According to r2SCAN meta-GGA, an O atom (bonded to 1 In, 2 Ga and 1 Zn; to 1 In, 1 Ga and 1 Zn without the defect; 3.31 Å from the defect) at interstitial H (charge +1; as a hydroxyl; nearest metals Ga at 2.5 Å, In at 2.7 Å, Zn at 3.0 Å, In at 3.2 Å and Ga at 3.6 Å) in amorphous InGaZnO<sub>4</sub> cooled from the melt at 270 K/ps (remark: such values missed their lab check; a learned potential made the glass) has a ¹⁷O quadrupolar coupling constant C_Q of -4.39 MHz and a quadrupole asymmetry parameter η of 0.87.